Computed values

DFT-r2SCAN predicts that strontium aluminum oxide (Sr2Al6O11) (Pnnm) has a shear modulus of 71 GPa and a Young's modulus of 178 GPa.

DFT-r2SCAN predicts that calcium titanium nitride (CaTi2N3) (P-3m1) has a shear modulus of 166 GPa and a Young's modulus of 398 GPa.

DFT-HSE06 gives half-Heusler ThPtSn a net moment of 0.00 μB per atom.

DFT-r2SCAN gives Ti2SiAs3 (P-4m2) a shear modulus of 75 GPa and a Young's modulus of 187 GPa.

DFT-r2SCAN predicts that the (212) surface plane of Mn-Fe compound MnFe3 (P4/mmm) has a surface energy of 2.39 J/m².

DFT-r2SCAN gives MnFe14Ga (Cmmm) a net moment of 2.48 μB per atom.

DFT-r2SCAN predicts that an interstitial Cu atom in double perovskite neodymium magnesium titanate (remark: in a cell of 20 atoms) has a binding energy of one added Cu atom of -4.79 eV and a volume that one added Cu atom takes up of 18.4 Å³.

DFT-r2SCAN gives the (111) surface of CaPd4Si2 (P42/mnm) a surface energy of 1.41 J/m².

DFT-HSE06 predicts that SrCu2GeSe4 (Ama2) has a calculated least direct gap of 1.85 eV and a calculated band gap with spin-orbit coupling of 1.70 eV.

DD-r²SCANH with spin-orbit coupling predicts that Ga4GeAs2Se (I-42m) has a calculated band gap of 1.27 eV.

DFT-r2SCAN gives the (0001) surface plane of hafnium carbide (Hf2C) (P-3m1) a surface energy of 1.85 J/m².

DFT-r2SCAN gives an interstitial S atom in strontium palladium germanide (Sr2Pd6Ge) (C2/m) a binding energy of one added S atom of 0.57 eV, a volume that one added S atom takes up of 27.6 Å³ and a change of the cell's net moment with one S atom added of 0.00 μB.

DD-r²SCANH with spin-orbit coupling gives wurtzite-kesterite Ag2ZnSiS4 an excess of the least direct gap over the band gap by DD-r2SCANH of 0.11 eV.

r²SCAN+U gives strontium cobalt oxide (Sr3Co2O6) (C2/c) a calculated band gap of 1.60 eV.

r²SCAN+rVV10 gives the Ag-Au compound Ag8Au (I4/mmm) a calculated band gap of 0.00 eV.

RPBE gives the (010) surface plane of Sr-Cd compound Sr2Cd3 (Cmcm) (remark: relaxed again to a volume 8% larger than its try's) an adsorption energy of O by RPBE of -1.31 eV.

DFT-r2SCAN predicts that RbSr3Pt8 (R3m) has a net moment of 0.00 μB per atom.

r²SCAN+rVV10 predicts that Sb4Te2S (R-3m) has a net moment of 0.00 μB per atom.

DFT-r2SCAN predicts that the (101) surface plane of Ca-Rh-Ga compound Ca2Rh3Ga5 (Ibam) has a surface energy of 1.08 J/m².

DFT-r2SCAN gives Ca2V2O7 (calcium pyrovanadate) (C2/m) a volume of 14.7 Å³ per atom.

r²SCAN+rVV10 predicts that a neutral Ag vacancy in Ag2CuSbTe4 (I-42m) has a change of the net moment by a vacancy of 0.00 μB.

HSE06, as a correction to r²SCAN gives the (111) surface of Hf7TiO16 (P-1) an electron affinity by HSE06 of 3.25 eV and an ionisation energy by HSE06 of 7.92 eV.

r²SCANh predicts that SnO(SO4) (C2/c) has a calculated band gap of 4.79 eV.

DFT-r2SCAN gives a dilute Mo dopant in yttrium zirconium nitride (YZrN2) (R-3m) a heat of solution of Mo of 0.75 eV, a heat of solution of Mo at saturation of 0.75 eV and a change of volume by one atom of Mo of -4.3 Å³.